| Formula | Space group | System | Theory | Remark | Result | measured |
|---|---|---|---|---|---|---|
| CaNiSi2 (11-20) surface | P63/mmc | 9.6 Å film | DFT (LDA) | - | mean density of states in a window of roughly ±0.2 eV centred on E_F 0.434 states/eV per atom | - |
| Rh5Sn7 | I4mm | neutral Sn-on-Rh antisite (10-fold site), 36-atom cell | rev-vdW-DF2 | - | mean density of states in a window of roughly ±0.4 eV centred on E_F 0.360 states/eV per atom | - |
| NaGaSi (11-20) surface | P63/mmc | 6.1 Å film | HISS | doubtful: so small a gap may close between the k-points | computed VBM–CBM gap 0.1 eV | - |
| Ge2Si3 (110) surface | C2/c | 9.4 Å film, hydrogen-capped | hybrid DFT (HSE06) | - | film thickness t between the outermost non-hydrogen atom centers 8.693 Å; closest contact distance among atoms other than hydrogen 2.337 Å | - |
| BaCd | Pmma | - | DFT (LDA) | - | mean density of states in a window of roughly ±0.4 eV centred on E_F 0.811 states/eV per atom | - |
| Ag7Al3 | P-1 | - | N12 | - | computed VBM–CBM gap 0.0 eV | - |
| Ni6ZnGa8 | R-3 | neutral gallium self-interstitial (Ga_i), 30-atom cell, from the pure elements | hybrid DFT (HSE06) | doubtful: it includes the strain energy of another functional's geometry | E_form 0.4 eV | - |
| NaPS3 | P21/m | substitutional arsenic on the sulfur site (As_S) (site 3 of 5), 1 in 24 | DFT-PBEsol | - | net magnetic moment of the simulation cell (spin only) 1 μ_B; maximum spin magnetic moment on a single atom 0.302 μ_B | - |
| LuWN3 | R3c | - | hybrid DFT (HSE06) | - | cell volume per atom 12 Å³/atom | - |
| Ni5GeS2 | I4/mmm | two-dimensional (2D) nanosheet, 2 layers | rVV10 | - | computed VBM–CBM gap 0.0 eV | - |
| HgPb2Br4 | C2/m | - | DFT (r2SCAN) | - | unit-cell edge length a 16.53 Å; unit cell dimension b 4.453 Å; unit cell dimension c 8.156 Å | - |
| Sr2CoPtO6 | I4/m | (100) surface, 10.5 Å film | MACE-MPA-0 (machine-learned potential) | - | specific surface energy 0.8 J/m2 | - |
| Ru2AlSi (110) surface | P4/mmm | 4.1 Å film | hybrid DFT (HSE06) | - | computed VBM–CBM gap 0.0 eV | - |
| Y3GeC | Pm-3m | - | PET-MAD-S 1.6 (machine-learned potential) | - | longitudinal wave speed c_L in a polycrystal 5.584 km/s; isotropic aggregate V_S 3.348 km/s; Debye temperature from elastic constants 392.4 K | - |
| Nb2MoSe2Te4 | P3m1 | substitutional sulfur on the tellurium site (S_Te) (site 3 of 4), 1 in 16 | r2SCAN+SOC | doubtful: the cells may differ in a second way, such as a distortion that only some of them made, so their differences needn't come from the stated change | mean density of states in a window of roughly ±0.4 eV centred on E_F 0.562 states/eV per atom | - |
| ThAsS | P4/nmm | neutral carbon interstitial (C_i), 24-atom cell, from the pure elements | DFT (r2SCAN) | doubtful | E_form 2.9 eV | - |
| WTiSi2C4 | P3m1 | - | DFT (r2SCAN) | - | unit-cell edge length a 3.158 Å; unit cell dimension c 10.81 Å; density ρ 5.974 g/cm3; average nearest-neighbor distance 1.928 Å; shortest interatomic contact 1.851 Å | - |
| RbKMgH4 | I4mm | neutral K interstitial, 63-atom cell, from the pure elements | vdW-DF-cx | doubtful: it includes the strain energy of another functional's geometry | E_form 2.9 eV | - |
| Sc3HfC2S2 | P3m1 | neutral hafnium on the sulfur site (Hf_S) (next to 3 Hf and 3 Sc), 32-atom cell | MS-PBEl | - | mean density of states in a window of roughly ±0.4 eV centred on E_F 0.289 states/eV per atom | - |
| RhPoBr | C2/m | - | r2SCAN+D3(BJ) | - | cell volume per atom 26 Å³/atom | - |
| cubic perovskite barium zirconate | - | substitutional lithium on the zirconium site (Li_Zr), 1 in 8 | DFT (r2SCAN) | - | unit-cell edge length a 4.201 Å; average distance from the dopant site to its 6 nearest neighbors 2.153 Å; ΔV_atom/V_atom -0.315 % | - |
| CrSi2 | Fddd | (001) surface, 10.5 Å film | hybrid DFT (HSE06) | doubtful | maximum spin magnetic moment on a single atom 2.318 μ_B | - |
| HgZn5Se2Te4 | P3 | Bi substituting for Se (next to 4 Zn), 25% Bi | hybrid DFT (HSE06) | - | computed maximum gap around the Fermi energy 1.106 eV; computed electronic gap between occupied and empty levels 0.000 eV | - |
| Sn3Ge4C | P3m1 | neutral vacancy on the tin sublattice (V_Sn) (site 1 of 3), 32-atom cell, from the pure elements | SevenNet-0 (machine-learned potential) | doubtful: it relaxed to a cell whose proportions differ from the given one's by over 8% | E_form -0.5 eV | - |
| tantalum pentoxide | Pmmn | substitutional germanium on the oxygen site (Ge_O) (site 1 of 3), 10% Ge | DFT-PBEsol | doubtful | net magnetic moment of the simulation cell (spin only) 0.000 μ_B | - |
| MgCdSSe (100) surface | Pmn21 | 6.2 Å film | BLYP | doubtful: it includes the strain energy of another functional's geometry | specific surface energy 0.3 J/m2 | - |
| KFeSe2 | C2/c | - | DFT-PBEsol | - | maximum spin magnetic moment on a single atom 2.693 μ_B | ordered moment 3 μB (for Fe, moment perpendicular to chain) |
| GaSBr | Pmn21 | two-dimensional (2D) nanosheet, 1 layer | DFT (LDA) | - | ionization potential (IP) 6.4 eV | - |
| α-tin | Fd-3m | molybdenum on a lattice site (Mo_Sn), 1 in 32 | DFT (r2SCAN) | - | energy of substitution 3.1 eV | - |
| Ag2Cd3HgAl2S8 | Pm | - | DFT-PBEsol | - | cell volume per atom 23 Å³/atom | - |
| In2Ga4PAs5 | Cm | neutral vacancy on the gallium sublattice (V_Ga) (site 3 of 4), 36-atom cell | vdW-DF3-opt2 | - | computed electronic gap between occupied and empty levels 0.000 eV | - |
| Bi2Se3O10 | C2/c | substitutional cobalt on the bismuth site (Co_Bi), 1 in 4 | OFR2 | doubtful | computed maximum gap around the Fermi energy 1.050 eV | - |